Formula  Space group  Theory  Result
cubic ZnMnCr4Te8  F-43m, cubic  r2SCAN+rVV10  average manganese spin moment with its induced spin polarisation included 5 Bohr magnetons; average chromium spin moment with its induced spin polarisation included 3 Bohr magnetons
trigonal Cr3SeI4Cl3  P3m1, trigonal  r2SCAN+U+rVV10  average chromium spin moment with its induced spin polarisation included 3 Bohr magnetons
tetragonal BaNd2FeS5  I4/mcm, tetragonal  r2SCAN meta-GGA  average iron spin moment with its induced spin polarisation included 4 Bohr magnetons
double perovskite Sr2CoTeO6  -  r2SCAN+U  average cobalt spin moment with its induced spin polarisation included 3 Bohr magnetons
monoclinic Na2IrH2F8  C2/m, monoclinic  r2SCAN meta-GGA  average iridium spin moment with its induced spin polarisation included 1 Bohr magnetons
monoclinic RbCrP2O7  P21/c, monoclinic  r2SCAN+U  average chromium spin moment with its induced spin polarisation included 3 Bohr magnetons
Sr2BiFeO6  Fm-3m  r2SCAN meta-GGA  average iron spin moment with its induced spin polarisation included 4.74 Bohr magnetons
monoclinic FrKMnCl4  P21/m, monoclinic  r2SCAN+U+rVV10  average manganese spin moment with its induced spin polarisation included 5 Bohr magnetons